First-principles data

Q: What does r2SCAN+rVV10 give for tungsten diselenide (WSe<sub>2</sub>) (P6<sub>3</sub>/mmc, hexagonal) (2H structure, tensile strain applied along [0001], other strain components free to relax)?
A: The gap between the layers (at 0% tensile strain) is 3.254 Å, the gap between the layers (at 1% tensile strain) is 3.316 Å, the gap between the layers (at 2.5% tensile strain) is 3.412 Å, the gap between the layers (at 5% tensile strain) is 3.573 Å, the gap between the layers (at 7.5% tensile strain) is 3.736 Å and the gap between the layers (at 8.8% tensile strain) is 3.818 Å.